SevenNet-0 (machine-learned potential) gives Hf2Ti2N3 (C2/m) a bulk modulus of 226 GPa. SevenNet-0 (machine-learned potential) gives WPd3 (Pmmn) (remark: without LO-TO splitting) a highest zone-center phonon frequency of 189 cm⁻¹. HSE06 hybrid DFT gives the (100) surface plane of CoPd3 (I4/mmm, #139) (5.7 Å film) a density of states within about 0.2 eV of the Fermi level of 0.331 states/eV per atom, a spin polarisation near the Fermi level of -33.51 % and a largest spin moment on one atom of 2.634 μB. HSE06 hybrid DFT predicts that Nb substituting for Ta in Ba2LaTaO6 (R-3) (25% Nb) has a calculated widest gap near the Fermi level of 4.913 eV and a calculated gap between filled and empty levels of 4.913 eV. SevenNet-l3i5 (machine-learned potential) gives Sc2SbAsO8 (P-1, #2) a volume of 11.5 Å³ per atom. HSE06 hybrid DFT predicts that HfAuIn (Cmcm) has a calculated band gap of 0.00 eV. HSE06 hybrid DFT gives a (100) film of Mg4PdAl (about 10 Å thick, with Cd for the outermost Mg) a calculated band gap of 0.00 eV. r2SCAN meta-GGA gives Cu2HgSnSe3S (Cm, #8) a formation energy of -0.35 eV per atom. AM05 gives a neutral O vacancy (1-fold site) in RbKI2O6 (Pm) (30-atom cell, from the pure elements) (remark: doubtful: it includes the strain energy of another functional's geometry) a formation energy of 0.80 eV. DFT (PBEsol) gives Sn substituting for Ge (5-fold site) in LaCoGe3 (I4mm) (1 in 15) a density of states within about 0.4 eV of the Fermi level of 0.396 states/eV per atom. MGGAC predicts that As2Te2S (C2/m, #12) has a hole mass (harmonic mean over directions) of 0.151 m_e. DFT (PBEsol) predicts that Y_{La} (3-fold site) in La5Pt2Sn (Fmmm, #69) (1 in 20) has a density of states within about 0.4 eV of the Fermi level of 1.066 states/eV per atom.